First-principles data

N_O in low-density a-InGaZnO4 (4.75 g/cm³), O site originally coordinated by Ga (1.82 Å) and two In (2.15 and 2.16 Å) by HISS (remark: a learned potential made the glass; not checked against measurements, and a related check on crystals missed; a single hole may be bound too weakly; one site in one model) → effective correlation energy U 1.53 eV